Calculated properties

PET-OMat-S (machine-learned potential) gives the (110) surface of Cs2LiFeCl6 (Fm-3m) (7.1 Å film) (remark: not the ground state) a surface energy of 0.10 J/m².